{"formula": "InAl5P4As2", "sg": "P3m1", "xc": "PET-MAD-S 1.6 (machine-learned potential)", "average volume per atom [Å3/atom]": 22.1}
{"formula": "Sn2SeS3", "sg": "R-3m", "case": "+2.4% biaxial strain in the (0001) plane", "xc": "DFT-r2SCAN", "E(ε) − E(0) [meV per atom]": 8.027, "avg. in-plane stress (+ = tension) [GPa]": 2.089}
{"formula": "Al2B3P4As", "sg": "R3m", "xc": "DFT-PBEsol", "wavenumber of the lowest-lying optical phonon at the Brillouin zone centre (negative if imaginary) [cm^-1]": 71.40}
{"formula": "rubidium silver chloride (RbAgCl2)", "sg": "P4/nmm", "xc": "DFT (LDA)", "wavenumber of the lowest-lying optical phonon at the Brillouin zone centre (negative if imaginary) [cm^-1]": 29.01}
{"formula": "Hf3TiPd2 intermetallic", "sg": "P4mm", "xc": "DFT-PBEsol", "remark": "without LO-TO splitting", "highest-frequency Γ mode without LO–TO splitting [cm^-1]": 259}
{"formula": "platinum cobalt nickel silicide (PtCoNi2Si2)", "sg": "P4mm", "xc": "DFT-PBEsol", "electronic density of states near the Fermi level (within about 0.2 eV) [states/eV per atom]": 0.565, "VRH shear modulus G [GPa]": 69.39, "isotropic Young's modulus in the Voigt–Reuss–Hill (VRH) scheme [GPa]": 189.1, "elastic modulus C11 [GPa]": 274.3, "elastic modulus C12 [GPa]": 212.5, "elastic modulus C13 [GPa]": 176.5}
{"formula": "vanadium niobium nitride (V3NbN4)", "sg": "I4/mmm", "xc": "r²SCAN+SOC", "heat of formation [eV/atom]": -1.12}
{"formula": "zirconium titanium oxide (ZrTi2O)", "sg": "Cmmm", "xc": "DFT-r2SCAN", "calculated energy gap [eV]": 0.00}